hafnium niobium tungsten carbide HfNb2WC3 in R3m by PET-OMat-S (machine-learned potential) → enthalpy of formation -0.56 eV per atom
AuTi4AsC2 in P-6m2 by MS1 → enthalpy of formation -0.83 eV per atom
Sn3ReS6Se2 in Pm by DFT (LDA) (remark: doubtful: it includes the strain energy of another functional's geometry) → enthalpy of formation -0.51 eV per atom
magnesium aluminum selenide MgAl2Se4 in Aem2 by DFT-HSE06 → enthalpy of formation -1.13 eV per atom
silver scandium selenide AgScSe2 in P3m1 by DFT-r2SCAN → enthalpy of formation -1.27 eV per atom
hafnium zirconium nitride Hf4ZrN4 in I4/m by DFT-r2SCAN → enthalpy of formation -1.73 eV per atom
molybdenum boride Mo3B4 in Immm by r²SCAN+rVV10 → enthalpy of formation -0.45 eV per atom
ReSnS3Se in C2/m by DFT (LDA) (remark: doubtful: it includes the strain energy of another functional's geometry) → enthalpy of formation -0.33 eV per atom
ordered GaGeTe0.75S0.25 in Pm by rev-vdW-DF2 → enthalpy of formation -0.27 eV per atom
TiTa2Nb4 intermetallic in C2/m by PET-OMAD-S (machine-learned potential) → enthalpy of formation 0.02 eV per atom
SnCdTlKSe4 in I222 by revTPSS → enthalpy of formation -0.69 eV per atom
Ni7PdIn4 intermetallic in P-6m2 by MACE-MPA-0 (machine-learned potential) → enthalpy of formation -0.06 eV per atom
Al2NiIr2MnHf2 in P-4m2 by BLYP (remark: doubtful: it includes the strain energy of another functional's geometry) → enthalpy of formation -0.78 eV per atom
potassium lanthanum tin oxide KLaSn2O6 in I-42m by DFT-r2SCAN → enthalpy of formation -2.38 eV per atom
gold zinc indium selenide AuZnInSe3 in Cm by DFT-PBEsol → enthalpy of formation -0.37 eV per atom
lithium hydroselenide in Pmc2_1 by DFT-PBEsol → enthalpy of formation -0.64 eV per atom